First-principles data

When L10 PdZn (P4/mmm) (r2SCAN structure) is calculated with LAK + Boltzmann transport with a constant relaxation time (remark: the same calculation in r2SCAN missed its lab check on Hall coefficients for a constant mean free path; the mean Hall coefficient's sign depends on the scattering that is assumed; so anisotropic that a polycrystal's value can lie far from the mean), the ordinary Hall effect (OHE) coefficient in a weak a-axis magnetic field at 295 K (negative for electrons) is -0.149 ×10⁻¹⁰ m³/C, the low-field ordinary RH (295 K, H ∥ c) is 1.13 ×10⁻¹⁰ m³/C and the orientation-averaged normal Hall coefficient at 295 K (low field, negative for n-type conduction) is 0.278 ×10⁻¹⁰ m³/C.
We ran PBEsol ΔSCF on r2SCAN+rVV10 geometries on a Si atom (in ClH2OSi; bonded to H, O and Cl, and to O of the surface) of the adsorbed product of the step O-SiHCl2* + H2O → O-SiHCl(OH)* + HCl (earlier: SiHCl3 binds at O-H and loses Cl as HCl) on (101)-oriented α-cristobalite SiO2 with a single-silanol surface concentration of 4.9 × 10¹⁴ cm⁻² (coverage 0.61 per nm²) (remark: its lab check passed, but had no case like this; the product may have lower forms) and found that its Si 2p3/2 core-electron binding energy (CEBE) from the adsorbate-free substrate's vacuum level on a scale anchored to one measured line is 108.31 eV and its Si 2p3/2 relative binding energy (substrate line set to zero) is -0.09 eV.
We ran HSE06 on a vacancy–H defect pair (v_B–H_i) in hexagonal BN (at the measured lattice, charge 0, spin 1, about C2v symmetry, nucleus: N with 2 B at 1.40 Å, with the most spin, mean of 2 alike) and found that its ¹⁴N A-tensor eigenvalue of smallest magnitude is 9.60 MHz, its ¹⁴N HFC principal value Aii (second largest in magnitude) is 11.3 MHz, its largest-magnitude principal value of the ¹⁴N hyperfine tensor is 70.7 MHz and its core-polarization contribution to the ¹⁴N isotropic hyperfine coupling constant is -20.0 MHz.
We ran HSE06 ΔSCF on r2SCAN geometries on a Ga self-interstitial in monoclinic Ga2O3 (charge +3, on the Ga site with 6 O at 1.94 to 2.08 Å, atom: O with 4 Ga at 1.87 to 2.18 Å, 1.9 Å from the defect) (remark: such values missed their lab check) and found that its O 1s XPS chemical shift vs. the equivalent site in the defect-free crystal is 1.38 eV and its O 1s core-level shift with respect to the site-averaged pristine bulk value is 1.48 eV.
When a Mo atom (bonded to 2 O and 2 Cl, and to As of the surface) of intact adsorbed MoO2Cl2 on clean GaAs(110) (coverage 0.74 per nm²) is calculated with r2SCAN on r2SCAN+rVV10 geometries (remark: less sure, as electrons probably drifted into a level that the hole pulls down), the atoms-in-molecules (AIM) charge on Mo with the core vacancy present and its charge counted is 1.88 e and the adsorbate Bader electron gain in the core-hole state (overstates charge transfer) is 0.88.
When the gas-phase reaction ScCl2(NCO) → ScCl2 + NCO is calculated with ωB97M-V//PBE0-D3(BJ) (remark: not checked against measurements), the bond dissociation energy at 298 K (as an enthalpy) is 491.2 kJ/mol, the ΔG (298 K, 1 bar) is 445 kJ/mol, the ΔG (500 K, 1 bar) is 411 kJ/mol and the ΔG (700 K, 1 bar) is 378 kJ/mol.
When WI3 on W(110) is calculated with rev-vdW-DF2 (remark: a bond is so stretched that an adsorbate may be little more than its pieces; some starts fell apart, so it may be short-lived), the shortest bond between an W atom of the adsorbate and an W atom of the surface is 2.46 Å, the nearest-neighbour I_ads–W_surf distance is 2.79 Å and the d_W–I of the adsorbed species is 2.67 Å.
When the reaction [C6H6N]* + MoCl5 → Cl* + [C6H6N]MoCl4* at a full inhibitor layer of aniline (bound by aniline + OH* → C6H6N* + H2O; 2.3 per nm²) on hydroxylated monoclinic ZrO2(-111), with 4.5 bridging OH per nm² (1.33 nm² cell, gas at 10 Pa) is calculated with transition-state theory on optB88-vdW//r2SCAN+rVV10 (remark: not checked against measurements; from a constrained structure, not a true saddle; with estimated vibrations), the log10 of the first-order rate constant for reaction of the adsorbed species, in s⁻¹, at 400 °C is 8.5.